P63/mmc Ti(0001) on Fm-3m Cu(111), fit 2; r2SCAN+rVV10; interfacial work of separation: 4.16 J/m²; closest atomic contact across the interface: 2.44 Å; contact potential difference V<sub>CPD</sub>: -0.110 eV
ThN(100)/Zr<sub>5</sub>Al<sub>3</sub>C(10-10); r2SCAN+rVV10; interfacial work of separation: 2.09 J/m²; closest atomic contact across the interface: 2.06 Å; contact potential difference V<sub>CPD</sub>: -2.21 eV
Ga on a GaAs(100) substrate; r2SCAN with HSE06 band edges (remark: this method failed a lab check: a barrier's change between two contacts on one III–V crystal; this method failed a lab check: a barrier's change between two nitrides or other such compounds on Si or Ge); n-SBH: 0.782 eV; p-SBH: 0.444 eV [experiment: Ga on GaAs: Schottky barrier for electrons = 0.9 eV (single crystal, 2e+17 carriers per cm³, n-type, capacitance-voltage), Schottky barrier for holes = 0.56 eV (single crystal, (110) face, in situ cleaved, p-type, UPS)]
Li(110)/NiSi<sub>2</sub>(110), fit 4; r2SCAN+rVV10; interfacial work of separation: 2.03 J/m²; closest atomic contact across the interface: 2.43 Å; contact potential difference V<sub>CPD</sub>: -1.54 eV
ScNbO<sub>4</sub>(010)/BaSb<sub>2</sub>O<sub>6</sub>(10-11); r2SCAN+rVV10; interfacial work of separation: 1.22 J/m²; closest atomic contact across the interface: 1.99 Å; interfacial dipole: 0.530 eV
β-Al0.25Ga1.75O3/β-Al0.75Ga1.25O3 on β-Al0.25Ga1.75O3(−201); a dielectric-dependent hybrid + SOC (remark: this method failed a lab check: barrier for holes); valence band lineup (β-Al<sub>0.25</sub>Ga<sub>1.75</sub>O<sub>3</sub> measured from β-Al<sub>0.75</sub>Ga<sub>1.25</sub>O<sub>3</sub>): 0.104 eV
InSe(0001) [P6<sub>3</sub>/mmc]/CdZnTe<sub>2</sub>(100) [zincblende (110)] heterostructure; r2SCAN+rVV10 with HSE06 band edges; valence band lineup (InSe measured from CdZnTe<sub>2</sub>): -0.398 eV; conduction band lineup (InSe measured from CdZnTe<sub>2</sub>): -0.806 eV
YInO<sub>3</sub>(10-10)/cubic CdSe(100) heterostructure; r2SCAN+rVV10 with HSE06 band edges; valence band lineup (YInO<sub>3</sub> measured from CdSe): -1.38 eV; conduction band lineup (YInO<sub>3</sub> measured from CdSe): 0.805 eV
In2Se3-oct/GeSe bilayer; HSE06 with r2SCAN's spin-orbit shift (remark: unreliable, as it has next to no gap); computed E<sub>g</sub>(GeSe): 1.82 eV; computed E<sub>g</sub>(In<sub>2</sub>Se<sub>3</sub>-oct): 1.50 eV
Im-3m Fe(110) on Cmcm CsCuO(110); r2SCAN+rVV10; closest atomic contact across the interface: 3.54 Å; interfacial dipole: 3.13 eV
CdSnAs<sub>2</sub>(110)/CuInTe<sub>2</sub>(110) heterostructure; r2SCAN+rVV10 with HSE06 band edges; valence band lineup (CdSnAs<sub>2</sub> measured from CuInTe<sub>2</sub>): -0.0843 eV; conduction band lineup (CdSnAs<sub>2</sub> measured from CuInTe<sub>2</sub>): -0.724 eV
PbCl<sub>2</sub>(100)/InP(110); r2SCAN+rVV10; interfacial work of separation: 0.676 J/m²; closest atomic contact across the interface: 2.50 Å; interfacial dipole: 0.808 eV